compound, symmetry, case, method, remark, bulk modulus B0 [GPa], lab value
Sn3NiAu2, R-3c, -, SevenNet-0 (machine-learned potential), -, 81, -
SnPbLa2O6, R-3, -, SevenNet-l3i5 (machine-learned potential), -, 89, -
ReSnS4, P-6m2, -, vdW-DF-C09, -, 62, -
NiPtCo6, P-6m2, -, SevenNet-l3i5 (machine-learned potential), -, 186, -
Cu3Co, C2/m, -, EAM (force field), -, 130, -
Se, P3121, -, PBE+D3, -, 20, "bulk modulus = 9.1 GPa (hexagonal, 298 K)"
Au, Fm-3m, -, LAK, -, 100, "bulk modulus = 173.2 GPa (298 K, isothermal)"
SnVS4, Cmmm, -, PET-OMat-S (machine-learned potential), -, 77, -
GeZr3O8, R-3m, -, SevenNet-0 (machine-learned potential), -, 210, -
WMoS2Se2, P-6m2, -, GFN1-xTB (tight binding), -, 54, -
TaPb2ScO6, Amm2, -, PBEsol, -, 121, -
ZrOS, P213, -, MACE-MPA-0 (machine-learned potential), -, 140, -
cubic Laves phase Al2Sr, -, -, PBE, -, 48, -
TiSiO4, Cmmm, in the HfSiO4 lattice, PBE, -, 142, -
SnSi4C5, R3m, -, GFN1-xTB (tight binding), -, 200, -
K3NaAg8, P3m1, -, PET-OMat-S (machine-learned potential), -, 31, -
In2TeSe, R3m, -, PET-OMat-S+D3(BJ) (machine-learned potential), -, 26, -
LiScSe2, Imma, -, LDA, -, 66, -
GaFe3Mn3Si, R3m, -, MACE-MPA-0 (machine-learned potential), -, 163, -
Ga2YN3, P-3m1, -, PET-OMAD-S (machine-learned potential), -, 183, -
GaInP2, P3m1, -, PBEsol, -, 73, -
beta-MoSi2, P6222, -, BLYP, -, 167, "MoSi2 (tetragonal, I4/mmm): bulk modulus = 193.5 GPa (about 96% dense, 6.041 g/cc)"
Sr, C2/m, -, rev-vdW-DF2, "doubtful: differences from other cells or methods may come from unequal k-meshes, smearings or other settings", 12, Sr (Fm-3m): bulk modulus = 11.61 GPa
Zn2CdMgO4, P-42m, -, SevenNet-0 (machine-learned potential), -, 116, -